Simulation summary

SiH3I adsorbed on Si-terminated tetragonal WSi2(112) by rev-vdW-DF2 (remark: this method missed its lab check on binding energies) → Gibbs adsorption energy within the harmonic approximation at 200 °C and 10 Pa 0.66 eV, Gibbs adsorption energy within the harmonic approximation at 300 °C and 10 Pa 0.89 eV, Gibbs adsorption energy within the harmonic approximation at 400 °C and 10 Pa 1.11 eV
BOH* → OH* + B* on Ru(0001) by harmonic transition-state theory on RPBE//rev-vdW-DF2 → log10 of the rate constant of the forward reaction in s⁻¹ at 200 °C -10.2, log10 of the rate constant of the forward reaction in s⁻¹ at 300 °C -6.4, log10 of the rate constant of the forward reaction in s⁻¹ at 400 °C -3.7, log10 of the reverse rate constant in s⁻¹ at 300 °C, per site at unit coverages 6.2
amorphous In-Ga-Zn oxide (In:Ga:Zn = 2:1:1), In atom (bonded to 6 O; 3.41 Å from the defect) at interstitial H (charge -1; as H on metal; nearest metals Zn at 1.6 Å, In at 2.1 Å, Ga at 2.7 Å, Zn at 2.8 Å and In at 3.2 Å) by HSE06 on r2SCAN geometries (remark: such values missed their lab check, which had only other elements; a learned potential made the glass; usually not the lowest form at this charge) → C_Q(¹¹⁵In) 341 MHz
4-formula-unit SrTiO3 perovskite supercell with 1 Ba substituted for Sr, cell relaxed at zero pressure by r2SCAN+rVV10 (remark: not checked against measurements; a lower form of the perovskite cell exists) → ΔE vs. 0.75 SrTiO3 (perovskite) + 0.25 BaTiO3 (perovskite) 23.3 meV per formula unit
molybdenum disilicide (space group No. 139), vacancy-assisted copper migration, substitutional on the Si site, paired with V_Si by PBEsol on r2SCAN geometries (remark: the same calculation in r2SCAN missed its lab check; may not be converged with the cell's size; a lower, disordered structure isn't counted) → diffusion activation energy at constant vacancy concentration 1.00 eV
the aqueous cleavage of the Si-Ge bond of Si(GeH3)F2-GeH3 (a cluster model of SiGe) by F⁻, 3 further explicit waters, etchant at 1 mol/L, associative path by B3LYP-D4/C-PCM (remark: this method missed its lab check; ωB97M-V's barriers for Ge and SiGe are far above those from measured etch rates) → Gibbs free energy increase at 25 °C between the two points that define the ωB97M-V barrier 54.5 kJ mol⁻¹
free-standing (010) slab of monoclinic (P21/c) ZrO2 with 2 cation layers, adsorbate-free by HSE06 on r2SCAN+rVV10 geometries (remark: not checked against measurements; it may have no barrier to the lower form; only metastable; the k-mesh can miss a band edge) → electron affinity Eea of the termination with the higher vacuum energy, using the bulk conduction band edge 3.10 eV, electron affinity (EA) based on the bulk conduction band edge, on the side where the vacuum level is lower 3.09 eV
HfO2:Ca (Pca2₁, 6.25% cation-site substitution, 3.12% of O sites vacant for charge balance), biaxially strained (0%) (111) film, one Hf30Ca2O62 special quasi-random supercell, monodomain state, direction 1 the long axis and direction 3 the polar axis, with P measured from fluorite by r2SCAN (remark: not checked against measurements) → stiffness coefficient C44 88 GPa, stiffness coefficient C55 77 GPa, stiffness coefficient C66 111 GPa
a-InGaZnO4 at a low density of 4.75 g/cm³, O atom (bonded to 1 In and 2 Ga at 1.82 to 2.09 Å) (the lower in coupling of 2 such), quenched sample no. 3, free of defects by r2SCAN (remark: such values missed their lab check; a learned potential made the glass) → oxygen-17 quadrupolar coupling C_Q 3.82 MHz, EFG tensor asymmetry 0.44
(101)-oriented α-cristobalite SiO2 with 4.9 single surface silanol groups per square nanometer, etch step (*O)3Si(CF3) + HF(g) → (*O)2SiF(CF3) + *OH (HF breaking the Si-O back bond), in-plane cell area of 1.63 nm² by transition-state theory on HSE06-D3(BJ)//r2SCAN+rVV10 with a CCSD(T) cluster correction (remark: r2SCAN+rVV10 missed its lab check on barriers) → decadic logarithm of the barrier-crossing frequency per vacant site in s⁻¹ from the gas at 1 Torr and 25 °C -17.3, decadic logarithm of the barrier-crossing frequency per vacant site in s⁻¹ from the gas at 1 Torr and 250 °C -8.9, decadic logarithm of the barrier-crossing frequency per vacant site in s⁻¹ from the gas at 1 Torr and 600 °C -4.3, log10 of the rate constant in s⁻¹ for reaction from the adsorbed state at 25 °C -14.5, log10 of the rate constant in s⁻¹ for reaction from the adsorbed state at 250 °C -3.0, log10 of the rate constant in s⁻¹ for reaction from the adsorbed state at 600 °C 3.0
reaction Ti(NH3)Cp2* → Ti(NH3)(Cp)* + (Cp)* on N/Ti-terminated TiN(100) by harmonic transition-state theory on r2SCAN+rVV10//rev-vdW-DF2 (remark: the same calculation in rev-vdW-DF2 missed its lab check on barriers; DFT didn't follow the whole path) → log10 of the rate constant of the forward reaction in s⁻¹ at 200 °C 8.5, log10 of the rate constant of the forward reaction in s⁻¹ at 300 °C 9.3, log10 of the rate constant of the forward reaction in s⁻¹ at 400 °C 9.9, log10 of the reverse rate constant in s⁻¹ at 300 °C, per site at unit coverages 8.1
amorphous In-Ga-Zn oxide (In:Ga:Zn = 1:1:2), Ga atom (bonded to 5 O at 1.93 to 1.99 Å), defect-free, quenched sample 6 by HSE06 on r2SCAN geometries (remark: such values missed their lab check; a learned potential made the glass) → ⁷¹Ga quadrupolar coupling constant C_Q 11.6 MHz
magnesium oxide, point defect Br_O, [defect] = 1×10²⁰ cm⁻³, q = +1, ignoring scattering from mobile carriers by HSE06 (partly with r2SCAN force constants) + T-matrix and Boltzmann transport (remark: the same calculation in r2SCAN missed its lab check on dopants that give free carriers) → average inverse relaxation time for phonon-defect scattering at 2 THz (mass term only) 0.76 ns⁻¹, average inverse relaxation time for phonon-defect scattering at 3 THz (mass term only) 5.5 ns⁻¹, average inverse relaxation time for phonon-defect scattering at 4 THz (mass term only) 33 ns⁻¹, average inverse relaxation time for phonon-defect scattering at 6 THz (mass term only) 170 ns⁻¹, average inverse relaxation time for phonon-defect scattering at 8 THz (mass term only) 30 ns⁻¹, average inverse relaxation time for phonon-defect scattering at 12 THz (mass term only) 19 ns⁻¹
the reaction Al(C2H5)2F* → Al(C2H5)F* + C2H5* on Al/Ni-terminated NiAl(110) by RPBE//rev-vdW-DF2 → activation energy (Ea) relative to the adsorbed reactant state 0.35 eV, transition-state level on the energy profile, with the gas-phase reactant as zero -0.07 eV
gallium arsenide, vacancy-mediated zirconium diffusion on the gallium sublattice, path: the lowest for long-range travel, charge -2 by PBEsol (remark: a rival form or path lies close; the same calculation in r2SCAN missed its lab check) → volume of migration, defined as +∂Em/∂p 7.9 Å3, lowest slope of migration energy vs. tensile biaxial strain in the (001) plane among hop orientations -76 meV/%, maximum ∂Em/∂ε_biax over orientations, (001) plane, tensile strain positive 0 meV/%, lowest (signed) strain coefficient of the migration energy among orientations, under uniaxial tension along [110] -50 meV/%, upper limit over orientations of the slope of hopping barrier versus tensile strain, uniaxial loading along [110] 29 meV/%
electron-induced breakup of a free CF3NO molecule into structurally rearranged CF3N⁺, a neutral oxygen atom and 2 outgoing electrons, parent molecule: trifluoronitrosomethane by ωB97M-V//ωB97X-D3(BJ) → minimum energy thermochemically required for the reaction at 0 K 16.12 eV
bare W(110), reaction Hf(NEtMe)4 → C12H31HfN4* + H* (by C-H scission; Hf(NEtMe)4 = tetrakis(ethylmethylamido)hafnium) at a full inhibitor layer of 3-hexyne (bound by hexyne → C6H9* + ½ H2; 3.4 per nm²), less one molecule per cell,, 1.48 nm² cell, gas at 10 Pa by transition-state theory on optB88-vdW//r2SCAN+rVV10 (remark: not checked against measurements; assumes that the H is carried off; with estimated vibrations) → log10 of the net rate per site in s⁻¹ at 150 °C, ignoring competing reactions -2.0, log10 of the net rate per site in s⁻¹ at 250 °C, ignoring competing reactions -3.0, log10 of the net rate per site in s⁻¹ at 350 °C, ignoring competing reactions -3.7
amorphous multicomponent oxide with In, Ga and Zn cations in a mole ratio of 1:1:4, O atom (bonded to 1 Ga and 2 Zn; 1.90 Å from the defect) at interstitial H (charge +1; as a hydroxyl; nearest metals Zn at 2.5 Å, Zn at 2.5 Å, Zn at 2.6 Å, Zn at 2.7 Å and Ga at 3.2 Å) by r2SCAN (remark: such values missed their lab check; a learned potential made the glass) → oxygen-17 quadrupolar coupling C_Q 2.85 MHz, EFG tensor asymmetry 0.48
Au (space group Fm-3m), free-standing 3.1 nm thick (100) film, 15 atomic layers, 300 K, current along [011] by r2SCAN (remark: not checked against measurements) → ballistic conductance per unit width for a Fermi level shift of -0.2 eV 34.3 G₀/nm, ballistic conductance per unit width for a Fermi level shift of -0.1 eV 34.9 G₀/nm, ballistic conductance per unit width for a Fermi level shift of +0.1 eV 35.1 G₀/nm, ballistic conductance per unit width for a Fermi level shift of +0.2 eV 35.1 G₀/nm
the reaction SiH2Br2* → SiHBr2* + H* on Mo(110) by optB88-vdW//rev-vdW-DF2 (remark: the same calculation in rev-vdW-DF2 missed its lab check; it probably has a faster way to split; the saddle is mainly another motion than the bond's breaking; further bonds break past the saddle) → activation energy (Ea) relative to the adsorbed reactant state 0.09 eV, transition-state level on the energy profile, with the gas-phase reactant as zero -2.49 eV
silicon, Sn_Si-N_i, charge 0, spin 1/2, about Cs symmetry, nucleus: Si with 4 Si at 2.29 to 2.36 Å, 2.29 Å from the atom with the most spin, mean of 2 alike by PBEsol on HSE06 geometries (remark: sensitive to the k-mesh) → Voronoi atomic spin population ρ 0.025 electrons
tetragonal P4mm BaTiO3(001) ferroelectric capacitor with Au(001) electrodes under short-circuit boundary conditions, 17 cation planes thick, ending in TiO2, fcc Au strained to fit the film, abrupt single-domain model by PBEsol on r2SCAN+rVV10 geometries (remark: the same calculation in HSE06 missed its lab check; sensitive to the k-mesh; carriers spilled into the film in r2SCAN+rVV10, so barriers and fields reflect a pinned band edge, not the interface) → electron Schottky barrier height with polarization pointing away from the interface -0.12 eV, electron SBH at the interface on the head side of the polarization vector -0.27 eV, p-type Schottky barrier with polarisation pointing away from the interface 1.91 eV, hole Schottky barrier height with polarization pointing toward the interface 2.07 eV
amorphous TiN with one Ti atom replaced by Zn, sample mean, one value per site by RPBE on r2SCAN geometries (remark: not checked against measurements; a learned potential made the glass; some hops end in hardly any well; only 2 sites gave a value; sites were chosen for an easy hop of the host's atom) → ΔE‡ for the hop into a neighboring Ti vacancy 0.16 eV, Ea(vacancy hop) − Ea(Ti self-hop), from barrier difference minus vacancy binding -1.19 eV
niobium carbide (space group No. 225), (211)-oriented surface, 15.6 Å slab, relaxed in the 1×1 cell, a cut that shares one atomic plane's atoms between the two sides, with C outermost on one side and Nb on the other, on the side cut with C outermost, for the C atom 0.45 Å below the outermost atom by r2SCAN (remark: may depend on the slab's thickness; r2SCAN probably overstates the clean faces' magnetism) → z − z_bulk (z along the outward surface normal) 0.10 Å, in-plane shift Δr∥ from the bulk lattice site 0.28 Å, QTAIM atomic charge -0.69 e, closest C–C separation 1.327 Å